Task: estimate the HSE06 result for O-site N (next to 1 W) in WO3 (No. 185) (1 in 18).
Answer: calculated widest gap in the density of states around EF 1.465 eV, calculated energy gap between occupied and unoccupied states 1.465 eV, net magnetic moment of the simulation cell (spin only) 1 μ_B and maximum local spin moment 0.562 μ_B
Experiment gives undoped WO3 (phase not stated) a band gap of 2.7 eV (indirect, approximate).

Q: What does mBEEF give for MnAt2 (No. 12)?
A: The calculated widest gap in the density of states around EF is 1.947 eV and the calculated energy gap between occupied and unoccupied states is 1.947 eV.